| Formula | Space group | System | Theory | Remark | Result |
|---|---|---|---|---|---|
| bare NiAl(110) | - | ordered monolayer of the thiol C11H24S (R-SH → RS* + ½ H2, R = undecyl), 3.46 molecules per nm², 2 per cell | rev-vdW-DF2 | this kind of calculation missed its lab check; such tilts were far too large | mean tilt angle θ of the tails relative to the surface normal 52 deg |
| monoclinic zirconia | #14 | Ca–Si complex (CaZr–SiZr), charge -1, spin 1/2, about C1 symmetry, nucleus: Zr with 7 O at 2.03 to 2.24 Å, 2.22 Å from the atom with the most spin | r2SCAN on HSE06 geometries | this charge is never the stable one | ⁹¹Zr quadrupole coupling constant C_Q 28.1 MHz; net spin within the atom's Voronoi cell -0.007 electrons |